Calculated properties

O-vacancy defect near the SiO$_{2}$/Si$_{0.25}$Ge$_{0.75}$(001) interface, Si$_{0.25}$Ge$_{0.75}$ strain-free, Si$_{0.25}$Ge$_{0.75}$ side of interface 2, depth 0.4 Å, 2 Si first neighbours
functional: r2SCAN
remark: one site in one model; shallow levels aren't counted
stable charge across the gap of Si0.25Ge0.75: 0.00 e